the gas-phase reaction GeF4(OH2) → GeF4 + H2O was studied in a collision-limit estimate on r2SCAN-D4//PBE0-D3(BJ) (remark: not checked against measurements), where its log10 of an upper bound on the high-pressure rate constant in s⁻¹ (200 °C) equals 12.3 and its log10 of an upper bound on the high-pressure rate constant in s⁻¹ (300 °C) equals 12.9.
Within ωB97M-V/SMD//B3LYP-D4, aqueous-phase scission of the silicon–nitrogen bond in Si(OH)3-NHBH2 (a molecular model for SiBN) by the OH⁻ ion (3 additional explicit water molecules, 1 M etchant, associative mechanism) (remark: this method missed its lab check) is found to have an electronic energy of the reactant complex relative to the separated reactants of -88.1 kJ/mol, an electronic energy of the first transition state relative to the separated reactants (Si-O forms) of -35.9 kJ/mol, an electronic energy of the intermediate relative to the separated reactants (adduct) of -72.8 kJ/mol, an electronic energy of the second transition state relative to the separated reactants (Si-N breaks and H transfer) of -22.4 kJ/mol and an electronic energy of the product complex relative to the separated reactants of -122.8 kJ/mol.
Within r2SCAN meta-GGA, the vacancy–O complex (V_{Si}–O_{i}) in β-Si3N4 (charge +3, C1 symmetry, local vibrational mode: the only one, mostly of atoms other than the defect's O) is found to have a share of the mode's kinetic energy (on an N 1.39 Å from the defect's O) of 0.58, a share of the mode's kinetic energy (on a nearby N, the higher in share of 2 such) of 0.18 and a share of the mode's kinetic energy (on a nearby N, the lower in share of 2 such) of 0.12.
Within r2SCAN+rVV10, the reaction O-[C3H9Si]* + HfI4 → O-HfI3* + [C3H9Si]I at a full inhibitor layer of (dimethylamino)trimethylsilane (bound by SiMe3(NMe2) + H* → SiC3H9* + C2H7N; 2.8 per nm²), less one molecule per cell, on amorphous SiO2 with 4.1 OH per nm² (1.45 nm² cell) (remark: not checked against measurements; an unconfirmed saddle; one patch of a glass that a learned potential made; the slab has a lower form) is found to have a transition-state energy (relative to the separated reactants) of 1.56 eV and an activation barrier (from the adsorbed state) of 2.26 eV.
An ordered monolayer of the amine C6H7N (R-NH2 → RNH2*, R = phenyl) on clean Cu2O(111) surface (surface density 4.84 molecules per nm², 3 in each cell) was studied in r2SCAN+rVV10 on rev-vdW-DF2 geometries (remark: this kind of calculation missed its lab check; such changes were mostly too negative; a non-stoichiometric surface may be more stable; not every molecule is bonded to the surface; includes a rearrangement of the surface), where its change in work function on coating (the step in the vacuum level, with no band bending) equals -1.68 eV.
Within r2SCAN+rVV10, tetragonal-phase ZrO2 with space group P42/nmc (coherent with the (011) plane of the polar phase at 0% biaxial strain, in its own most stable orientation) is found to have a density of 6.032 g/cm³ and an effective polar phonon frequency of 199 cm-1.
a vacant O site near the interface of SiO2 on 4H-SiC (0001) and (000-1) (2.5 Å into the amorphous SiO2 from interface 2, the C face, (000-1), of 4H-SiC against SiO2, at a site bonded to 2 Si, Fermi level at the VBM of 4H-SiC, against O2 molecules) was studied in HSE06 hybrid DFT (remark: one site in one model; not checked against measurements), where its formation energy (charge +2) equals 5.02 eV, its formation energy (charge +1) equals 5.95 eV, its formation energy (charge 0) equals 5.88 eV, its formation energy (charge -1) equals 9.56 eV and its formation energy (charge -2) equals 13.66 eV.
The reaction HfCp(NMe2)3 → C11H22HfN3* + H* (by C-H scission; HfCp(NMe2)3 = (cyclopentadienyl)tris(dimethylamido)hafnium) at a full inhibitor layer of pivalic acid (bound by tBuCOOH → C5H9O2* + ½ H2; 3.4 per nm²) on Cu (111), bare (lateral cell area 1.48 nm², under 10 Pa of gas) was studied in transition-state theory on rev-vdW-DF2//r2SCAN+rVV10 (remark: not checked against measurements; a product has no bond to the surface, and might desorb; an unconfirmed saddle; the inhibitors move aside, over an unknown barrier; with estimated vibrations), where its log10 of the reverse rate constant in s⁻¹ (250 °C) equals 6.8.
the gas-phase dissociative electron attachment e⁻ + RuO2 → RuO⁻ + O was studied in CCSD(T)//ωB97X-D3(BJ) (remark: not checked against measurements; some of this molecule's thresholds have a large triples correction), where its thermochemical threshold energy at 0 K equals 4.08 eV.
Within ωB97X-D3(BJ), gaseous OsI3⁺ (triplet, cation of: osmium triiodide) is found to have a Os-I distance (center to ligand) of 2.417 Å and a I-Os-I angle of 120 degrees.
A Si atom (bonded to 4 Si at 2.36 to 2.51 Å; 4.2 Å from the defect's centre; 8.1 Å into the Si from the interface) at interstitial H (charge -1; 8.1 Å into the Si from the interface) in a stack of Si3N4 on (001) silicon was studied in HSE06 ΔSCF (remark: atoms' shifts narrowly missed their lab check; one small model of the interface; the frozen core made Si's shifts 12% too large in test molecules), where its core-level Si 2p binding-energy shift (relative to the mean line inside the Si without the defect) equals -0.75 eV.
Within r2SCAN+SOC + a Boltzmann size-effect model, δ-Pd2Al3 (P-3m1, No. 164) (no grain boundaries, completely diffuse surface scattering, orientation average) (remark: not checked against measurements; its bulk resistivity comes from a calculation that missed its lab check) is found to have a thin-film resistivity at 295 K (5 nm thick) of 20.2 μΩ cm, a thin-film resistivity at 295 K (10 nm thick) of 13.9 μΩ cm, a thin-film resistivity at 295 K (20 nm thick) of 10.3 μΩ cm and a thin-film resistivity at 295 K (50 nm thick) of 7.95 μΩ cm.
the reaction SiH3Cl* → SiH2Cl* + H* on Si-terminated CoSi2(111) precovered with 5.4 SiCl per nm² (supercell area of 1.12 nm²) was studied in RPBE//rev-vdW-DF2 (remark: DFT didn't follow the whole path; the clean surface's value is doubtful), where its energy of the transition state less that on the clean surface, both relative to the gas equals 0.58 eV.
Within rev-vdW-DF2, Ru(CH2C(CH)CH2) adsorbed on Ru(10-11) (remark: this method missed its lab check) is found to have a formation energy (against Ru(s), CH4(g) and H2(g)) of 3.33 eV.
electron-impact ion-pair formation from gas-phase TaO2H giving Ta(O)H⁺ and O⁻ was studied in ωB97M-V//ωB97X-D3(BJ) (remark: not checked against measurements; a ground state's spin is unsure), where its thermochemical threshold energy at 0 K equals 13.41 eV.
A Sb atom occupying an Al lattice site (SbAl) in Al7BN8 (Cm, No. 8) (alloy with ordered site occupancy, 4b crystallographic site with 4 adjacent nitrogen atoms, 1.90 Å away on average) was studied in DD-RSH-CAM (remark: the carriers may be the host's own; a charge may not be stable), where its transition level above valence band (-2/-3) equals 5.46 eV and its transition level below conduction band (-2/-3) equals 0.46 eV.
Interstitial Mg in cristobalite-like GeSe2 (I-42d) was studied in G₀W₀@r2SCAN + r2SCAN+rVV10 relaxation energies (remark: a lower state may be missing; not converged with the cell's size; not checked against measurements), where its transition level above valence band (+2/0) equals 1.57 eV.
Within rev-vdW-DF2 on r2SCAN+rVV10 geometries, one H2 molecule in HfSiO4 (amorphous) (bottleneck geometry for a single cell: centre to nearest atom of the empty glass 2 Å, ring composition 4 Hf, 2 Si and 6 O, shortest guest–glass separation H···O 2.10 Å) (remark: not checked against measurements; a learned potential made the glass) is found to have a barrier to permeation (highest point of the easiest path through the glass, relative to the free gas) of 0.47 eV and a barrier to diffusion (highest point of the easiest path through the glass, relative to the lowest site) of 0.66 eV.
Within PBE0-D3(BJ) on r2SCAN+rVV10 geometries, the reaction Si-O + HBr → Si-Br + H-O of one molecule with one Si-O bond in P-doped amorphous SiO2 (PSG) with eight Si atoms for every P atom (simulation cell Si32P4O74) (one scissile bond of 1.63 Å selected for a low-lying transition state, with 4 O around the target Si and 2 Si around the leaving O, whose other bond is at 126° to it) (remark: the glass is a bond-switching model) is found to have a calculated gap of the cell at Γ (before the molecule comes) of 7.93 eV and a calculated gap of the cell at Γ (with the molecule beside it, before it reacts) of 6.65 eV.
Within r2SCAN meta-GGA, a Zn atom (bonded to 4 O; 3.91 Å from the defect) at interstitial H (charge -1; as H on metal; nearest metals In at 1.8 Å, Ga at 2.7 Å, Zn at 2.8 Å, Ga at 3.1 Å and In at 3.3 Å) in low-density a-InGaZnO4 (ρ = 4.75 g/cm³) (remark: not checked against measurements; a learned potential made the glass; usually not the lowest form at this charge; without the cell's charged background, about 0.2 eV higher per unit of positive charge; with the core hole its sign may differ) is found to have an initial-state Zn 1s binding-energy shift (relative to its element's mean in the defect-free film) of 0.29 eV and an initial-state Zn 1s binding-energy shift (relative to the same atom without the defect) of -0.13 eV.
C on O's site (1.4 Å outside the electrode's outer plane that the polarization points away from; nearest its centre are C at 0.0 Å, Ti at 2.1 Å and Ti at 2.1 Å) in a stack of orthorhombic Hf0.5Zr0.5O2 between TiN(111) electrodes with 5.6 more O per nm² was studied in PBEsol on r2SCAN geometries (remark: atoms' shifts narrowly missed their lab check; one small model of the interface; the oxide has a head-to-head domain wall), where its initial-state Ti 2p binding-energy shift caused by the defect (one atom 2.1 Å from the defect's centre, the lower in value of 2 sorts there) equals -0.25 eV, its initial-state Ti 2p binding-energy shift caused by the defect (one atom 2.1 Å from the defect's centre, the higher in value of 2 sorts there) equals -0.11 eV, its initial-state Zr 3d binding-energy shift caused by the defect (one atom 2.2 Å from the defect's centre) equals -0.79 eV, its initial-state Ti 2p binding-energy shift caused by the defect (one atom 2.2 Å from the defect's centre) equals -0.09 eV, its initial-state Zr 3d binding-energy shift caused by the defect (one atom 2.8 Å from the defect's centre) equals -0.02 eV and its initial-state O 1s binding-energy shift caused by the defect (one atom 2.9 Å from the defect's centre) equals -0.16 eV.
The reaction Ru(acac)2(CO)2 → Ru(acac)(CO)2* + acac* (Ru(acac)2(CO)2 = bis(acetylacetonato)dicarbonylruthenium) on amorphous Ta2O5 with 4.7 OH/nm² (surface cell area 1.27 nm²) was studied in HSE06-D3(BJ)//r2SCAN+rVV10 (remark: r2SCAN+rVV10 missed its lab check on barriers; crowded by its periodic images; from a constrained structure, not a true saddle; one patch of a glass that a learned potential made; the slab has a lower form), where its activation barrier (from the adsorbed state) equals 1.78 eV.
Within G₀W₀@r2SCAN + r2SCAN relaxation energies, a Ga atom occupying a Nb lattice site (GaNb) in ferroelectric LiNbO3 (remark: the host's gap is unsure; the carriers probably lie mostly on the host's atoms; not converged with the cell's size; not checked against measurements) is found to have a transition level above valence band (+3/+2) of 0.75 eV.
Within r2SCAN+rVV10, the etch step F2(g) → F (on a further Si and a further Si) + F (on the site's own Si), with the surface's Si-Si parted (the first reaction of F2 near the Si-Si dimer bond of (*Si)2(*SiH)SiH) on Si(100)-(2×1), with one H on each dimer atom (1.18 nm² cell) is found to have a zero-point correction to the reaction energy (from the separated reactants to the product) of 0.05 eV.